- Nb2W4C3N3 (P3m1): DFT (PBEsol) formation energy -0.49 eV/atom
- BaIr2Tl5 (Immm), at 4.5 GPa: DFT (r2SCAN) density of states within about 0.2 eV of the Fermi level 0.421 states/eV per atom
- Mg2Zn3S2Se3 (Imm2), +1% biaxial strain in the (010) plane: vdW-DF2 electron effective mass 0.16 m_e
- Ta2ZrS2Se4 (P3m1): r²SCAN+D3(BJ) volume 22.9 Å³/atom